Calculated properties

| Compound | Space group | Case | Functional | Remark | Energy of formation [eV per atom] |
|---|---|---|---|---|---|
| rhombohedral Hf2Mg2C | No. 166 | - | rMS-RPBEl | - | -0.37 |
| tetragonal V7Ni | No. 139 | - | DFT-HSE06 | - | -0.05 |
| orthorhombic ScPtAu7 | No. 44 | - | DFT-PBEsol | - | -0.30 |
| monoclinic WTiSn2S8 | No. 12 | - | DFT-r2SCAN | - | -0.71 |
| PtNiSi | P4/nmm | - | rMS-RPBEl | - | -0.66 |
| RhAl2 | I4/mmm | - | DFT-HSE06 | doubtful: it includes the strain energy of another functional's geometry | -0.96 |
| hexagonal Ti6MgS2 | No. 189 | - | DFT (LDA) | doubtful: it includes the strain energy of another functional's geometry | -0.58 |
| Li6NiOF6 | I4/mmm | - | PBE+U | - | -2.89 |
| Cd5Cu | Cmmm | - | DFT-r2SCAN | - | 0.09 |
| tetragonal LiCd2GaTe4 | No. 121 | - | PBEsol+D3(BJ) | - | -0.40 |
| tetragonal CrV2NbN4 | No. 119 | - | DFT-r2SCAN | - | -1.09 |
| monoclinic ordered Sn3.5Ge2.5C | No. 8 | - | AM05 | doubtful: it includes the strain energy of another functional's geometry | 0.41 |
| Fe9Co2Pd | P4/mmm | - | DFT-HSE06 | doubtful: it includes the strain energy of another functional's geometry | -0.16 |
| rhombohedral TaVW2C3 | No. 160 | - | DFT-PBEsol | - | -0.26 |
| orthorhombic MgHg4S4Se | No. 44 | - | AM05 | - | -0.48 |
| trigonal BaSrHg2P2 | No. 164 | - | DFT-r2SCAN | - | -0.66 |
| orthorhombic La3Pd4Cu4 | No. 71 | - | DFT-PBEsol | - | -0.47 |
| cubic Cs2AgRhF6 | No. 225 | - | DFT-r2SCAN | - | -2.29 |
| tetragonal TiMoNi4Ag2 | No. 115 | - | DFT-HSE06 | - | 0.28 |
| orthorhombic ordered In1.5Al0.5O3 | No. 36 | - | DFT-PBEsol | - | -1.96 |
| orthorhombic Ca2SiTe4 | No. 74 | Imma chemical order, 62% hetero-pairs | DFT-HSE06 | doubtful: it includes the strain energy of another functional's geometry | -0.64 |
| tetragonal TaRh2Al5 | No. 139 | - | BLYP | doubtful: it includes the strain energy of another functional's geometry | -0.63 |
| trigonal MgCd5Te6 | No. 156 | - | SevenNet-0 (machine-learned potential) | - | -0.55 |
| tetragonal BaZnBiSb | No. 139 | - | r2SCAN+SOC | doubtful: it includes the strain energy of another functional's geometry | -0.71 |